Crystal; Symmetry; Method; Result; measured
KPb2BiCl8; P2/m, monoclinic; r2SCAN+rVV10 shifted to the HSE06 gap; "zero-frequency electronic refractive index 1.96; high-frequency relative permittivity 3.85; refractive index at a wavelength of 589 nm 2.03; zero-frequency electronic birefringence Δn(0) 0.049; optical anisotropy Δn (589 nm) 0.058; V-number 18"; -
Tl2ZnSnCl6; P1, triclinic; r2SCAN+rVV10 shifted to the HSE06 gap; "zero-frequency electronic refractive index 2.01; high-frequency relative permittivity 4.04; refractive index at a wavelength of 589 nm 2.09; zero-frequency electronic birefringence Δn(0) 0.071; optical anisotropy Δn (589 nm) 0.093; V-number 18"; -
Rb2NiTiS4; P-1, triclinic; r2SCAN+rVV10 shifted to the HSE06 gap; "zero-frequency electronic refractive index 2.09; high-frequency relative permittivity 4.39; refractive index at a wavelength of 589 nm 2.24; zero-frequency electronic birefringence Δn(0) 0.288; optical anisotropy Δn (589 nm) 0.388; direct absorption edge (α = 1 μm⁻¹) 2.59 eV"; -
Ca3DyBi3; Cc; r2SCAN+rVV10 shifted to the HSE06 gap; "zero-frequency electronic refractive index 3.70; high-frequency relative permittivity 13.7; refractive index at a wavelength of 589 nm 4.10; zero-frequency electronic birefringence Δn(0) 0.090; optical anisotropy Δn (589 nm) 0.165; direct absorption edge (α = 1 μm⁻¹) 1.13 eV"; -
BaCa2Sb2; P-3m1; r2SCAN+rVV10 shifted to the HSE06 gap; "zero-frequency electronic refractive index 2.65; high-frequency relative permittivity 7.02; refractive index at a wavelength of 589 nm 3.30; zero-frequency electronic birefringence Δn(0) 0.032; optical anisotropy Δn (589 nm) 0.158; direct absorption edge (α = 1 μm⁻¹) 2.16 eV"; -
LaEu3V4O16; C222, orthorhombic; r2SCAN shifted to the HSE06 gap; "zero-frequency electronic refractive index 1.95; high-frequency relative permittivity 3.81; refractive index at a wavelength of 589 nm 2.00; zero-frequency electronic birefringence Δn(0) 0.169; optical anisotropy Δn (589 nm) 0.191; V-number 26"; -
Na5P3O10; C2/c, monoclinic; r2SCAN shifted to the HSE06 gap; "zero-frequency electronic refractive index 1.51; high-frequency relative permittivity 2.27; refractive index at a wavelength of 589 nm 1.52; zero-frequency electronic birefringence Δn(0) 0.015; optical anisotropy Δn (589 nm) 0.015; V-number 78"; Na5P3O10 (α): refractive index 1.504 (at 589 nm, greatest principal value)
PrUO4; R-3m; r2SCAN+U shifted to the HSE06 gap; "zero-frequency electronic refractive index 2.18; high-frequency relative permittivity 4.76; refractive index at a wavelength of 589 nm 2.25; zero-frequency electronic birefringence Δn(0) 0.108; optical anisotropy Δn (589 nm) 0.124; V-number 22"; -